1. a single Ta adatom on Rh(111) under 1.5% of biaxial tension: GGA-PBEsol adatom–Rh bond length (shortest) at the most stable site 2.33 angstrom, vertical distance above the outermost atom of the clean surface, at the minimum-energy site 1.68 angstrom, Bader charge at the most stable site 1.04 e, magnitude of the Hirshfeld atomic spin population N↑ − N↓ of the adatom at the minimum-energy site 0.00 μ_B, energy cost of moving from the fcc to the hcp hollow -0.252 eV